Within WC, MgGa$_{2}$Ge (P4/mmm) is found to have a V/N of 18.5 Å³ per atom.
Within PET-OMat-S (machine-learned potential), YInSc$_{2}$Ga$_{2}$N$_{6}$ (Cm) is found to have a V/N of 12.9 Å³ per atom.
Within PET-OMat-S (machine-learned potential), trigonal TaSnGe2 (P3m1) is found to have a V/N of 24.3 Å³ per atom.
ordered CdS$_{0.25}$Se$_{0.75}$ (P3m1) was studied in PET-OMAD-S (machine-learned potential), where its average lattice thermal conductivity at room temperature equals 6.379 W m⁻¹ K⁻¹, its phonon thermal conductivity κ$_{ph}$ in the plane normal to c at room temperature equals 6.429 W m⁻¹ K⁻¹, its c-axis lattice thermal conductivity at room temperature equals 6.278 W m⁻¹ K⁻¹ and its direction-averaged lattice contribution to the thermal conductivity at room temperature with every element isotopically pure equals 6.529 W m⁻¹ K⁻¹.
Within HSE06 hybrid DFT, KTlCu$_{2}$Cl$_{4}$ (I222) (remark: doubtful) is found to have a hole eff. mass (directional harmonic avg.) of 1.403 m_0, a shear modulus (VRH average) of 5.43 GPa, a VRH-averaged elastic modulus E of 14.29 GPa, a ν$_{VRH}$ of 0.315, a polycrystalline longitudinal elastic wave velocity v$_{l}$ of 2.324 km/s and a shear sound speed (polycrystalline) of 1.207 km/s.
Within CHGNet 0.3.0 (machine-learned potential), LaAl3 (R-3m) is found to have a V/N of 22.2 Å³ per atom.
Within HSE06 hybrid DFT, NaGaSTe (Cc) is found to have a calculated smallest direct gap of 2.943 eV.
GaAl$_{2}$BAs$_{4}$ (Pm) was studied in PET-OMAD-S (machine-learned potential), where its V/N equals 20.3 Å³ per atom.
Within GGA-PBEsol, ordered Mg$_{0.5}$Zn$_{0.5}$Se (P3m1) is found to have a V/N of 24.3 Å³ per atom.
BaCuSn (P$\bar{6}$m2) was studied in SevenNet-0 (machine-learned potential), where its softest optical mode frequency at q = 0 (negative if unstable) equals 59.04 cm-1.
Within DFT-LDA, BaMg3O4 (Pm-3m) is found to have a Θ$_{D}$ (elastic) of 545.8 K.
Na2ZnSiS2Se2 (Fmm2) (+2.4% biaxial strain in the (010) plane, other dimensions held) was studied in PET-OMAD-S (machine-learned potential), where its strain energy equals 8.409 meV per atom and its avg. in-plane stress (+ = tension) equals 2.203 GPa.